DFT results

Formula  System  Theory  Closest lithium–zinc distance, charge state +1 [Å]
cubic ZnTe  lithium at an interstitial site  HSE06  2.75